DFT results

an O vacancy near the interface of amorphous Al2O3 on bixbyite In2O3(001), 1.9 Å into the amorphous Al2O3 from interface 1
functional: r2SCAN meta-GGA
remark: one site in one model; shallow levels aren't counted; includes a wider rearrangement of the stack; a lower structure may be missing
stable defect charge q over the entire band gap of bixbyite-type In$_{2}$O$_{3}$: 2 e